Computed values

dhcp cobalt metal(0001) slab, 9.9 Å thick layer / AM05 / magnetic moment per atom: 1.60 μ_B/atom
rhombohedral CuNa4KSb2 [#166] / DFT (PBEsol) / harmonic mean of the directional hole effective masses: 0.380 m_0 / max. Γ phonon freq. (computed cell): 256.1 cm⁻¹ / K5CuSb2–Na5CuSb2 mixing energy (R-3m endmembers as reference): -9.266 meV/atom